DFT results

harmonic transition-state theory on optB88-vdW//rev-vdW-DF2 run on CHCHCHC* → CHCHC* + CH* on Rh(111) (remark: the same calculation in rev-vdW-DF2 missed its lab check on barriers) finished: log10 k_fwd (s⁻¹) at 200 °C = 3.4, log10 k_fwd (s⁻¹) at 300 °C = 5.1, log10 k_fwd (s⁻¹) at 400 °C = 6.3, log10 of the reverse rate constant in s⁻¹ at 300 °C, per site at unit coverages = 4.5
r2SCAN+rVV10 run on Gd/Nb co-substituted Pca2₁ ZrO₂ (Gd on 12.5% of cation sites, Nb on 12.5% of cation sites), unstressed, one Zr₂₄Gd₄Nb₄O₆₄ SQS, +P to −P along the lowest unconstrained path located, 32 f.u. switched (remark: the saddle is unconfirmed; 4f levels left out) finished: transition-state cell volume normalised by the number of cation sites = 34.76 Å3, calculated band gap (at the transition state) = 3.7 eV
r2SCAN + one-dimensional multiphonon theory with HSE06 coupling run on beta-gallium sesquioxide [C2/m, no. 12], oxygen divacancy, 3-fold Ga-coordinated O site (mean distance 1.91 Å) and 3-fold Ga-coordinated O site (mean distance 1.87 Å), total magnetic moment 1 μB for q = +1 and 0 μB for q = 0, metastable configuration for q = 0 (remark: one charge is never the lowest (negative U); such values missed their lab check badly, and real capture can be far faster) finished: direct nonradiative multiphonon electron capture cross section at T = 300 K, initial charge state +1 = 3.7e-14 cm²
HSE06 on r2SCAN geometries run on non-crystalline In–Ga–Zn oxide with [In]:[Ga]:[Zn] = 1:1:2, O atom (bonded to 2 In and 1 Zn; 3.21 Å from the defect) at an O vacancy holding one H (charge -1; as H on metal; the missing O was bonded to 1 In, 1 Ga and 2 Zn; nearest metals In at 1.7 Å, In at 2.1 Å, Zn at 2.2 Å, Ga at 2.7 Å and Zn at 3.2 Å) (remark: such values missed their lab check; a learned potential made the glass; metals trap two of the electrons, and in HSE06 such forms are almost never as stable as charge +1; includes a lasting rearrangement of the glass; the sign means little, as η is near 1) finished: ¹⁷O quadrupole coupling C_Q (eQV_zz/h) = 2.25 MHz
harmonic transition-state theory on rev-vdW-DF2 run on CH(a) + O(a) → OH(a) + C(a) step at the copper (111) surface (remark: this method missed its lab check on barriers) finished: log10 k_fwd (s⁻¹ per site, unit coverages) at 200 °C = -3.7, log10 k_fwd (s⁻¹ per site, unit coverages) at 300 °C = -0.7, log10 k_fwd (s⁻¹ per site, unit coverages) at 400 °C = 1.4, log10 of the reverse rate constant in s⁻¹ at 300 °C, per site at unit coverages = 5.1
ωB97M-V with measured sublimation enthalpies and rev-vdW-DF2's formation energy of the solid run on reaction NiCp(NO)(g) + AlH(CH3)2(g) → NiAl(s) + CpH(g) + HCN(g) + CO(g) + 5/2 H2(g) (remark: this method missed its lab check) finished: ΔH(298 K) of reaction = -2.38 eV
r2SCAN+rVV10 run on Ir(111) under 1.5% of biaxial tension (remark: the program warned about an electronic state) finished: d-band center ε_d (top-layer Ir, vs. E_F) = -2.21 eV
binary-encounter-Bethe (BEB) theory on Hartree-Fock orbitals with an ωB97M-V threshold run on gaseous Ta(NH2)4, name: tetraamidotantalum (remark: not checked against measurements; Hartree-Fock's electronic state may differ from DFT's) finished: total electron ionization cross section at 50 eV = 14.9 Å², total electron ionization cross section at 70 eV = 15.7 Å², total electron ionization cross section at 100 eV = 15.4 Å², total electron ionization cross section at 200 eV = 12.3 Å², total electron ionization cross section at 500 eV = 7.31 Å², total electron ionization cross section at 1000 eV = 4.44 Å²
r2SCAN-D4//ωB97X-D3(BJ) run on the gas-phase dissociation NbH2 → NbH + H (remark: not checked against measurements) finished: D_0 = 2.62 eV
DD-RSH-CAM run on zinc-blende indium monophosphide, B dopant on an In site finished: d_min(B–P), q = 0 = 2.10 Å, B off-site displacement, q = 0 = 0.04 Å
RPBE//rev-vdW-DF2 run on CH₃OH adsorbate on Mo(110) (remark: the same calculation in rev-vdW-DF2 missed its lab check) finished: adsorption energy (negative values indicate binding) = -0.27 eV, formation energy taking CH₄(g), H₂O(g) and H₂(g) as reference states = 1.01 eV
ωB97M-V/SMD//B3LYP-D4 run on the aqueous cleavage of the B-N bond of B(NH2)(OH)-NHB(NH2)2 (a cluster model of boron nitride) by HF with H3O⁺, 3 further explicit waters, etchant at 1 mol/L, its parts already together, associative path (remark: this method missed its lab check; no saddle was found, so a constrained structure stands in for it) finished: Gibbs free energy change from the isolated reactants to transition state 3 (boron–nitrogen bond scission) at 25 °C = -16.2 kJ/mol
HISS run on H interstitial near the amorphous HfO₂/amorphous InGa₃Zn₂O₈ interface, on the a-InGa₃Zn₂O₈ side, 0.9 Å from interface 2, bonds: 1 O at charge +1, 1 Hf and 2 Zn at charge -1 (remark: one site in one model; shallow levels aren't counted) finished: charge state stable throughout the band gap of amorphous InGa₃Zn₂O₈ = 1 e
hybrid DFT (HSE06) run on 3C-carborundum, Br dopant on a C site (remark: a further charge may be stable) finished: most positive thermodynamically stable charge state = 3 e, q_min (lowest stable charge state) = 0.00 e
hybrid DFT (HSE06) run on 2H-aluminium nitride, As dopant on an Al site, q = -1, S = 1/2, approximate Cs symmetry (remark: this charge is never the stable one) finished: net spin magnetization summed over all Al sites = 0.14 electrons, net spin magnetization summed over all As sites = 0.47 electrons, net spin magnetization summed over all N sites = 0.39 electrons
hybrid DFT (HSE06) run on Pca2₁ ZrO₂ with 12.5% Bi on cation sites, compensated by vacancies on 3.12% of O sites, zero stress, one Zr₂₈Bi₄O₆₂ special quasirandom structure (SQS) (remark: not checked against measurements) finished: mean optical dielectric constant = 4.80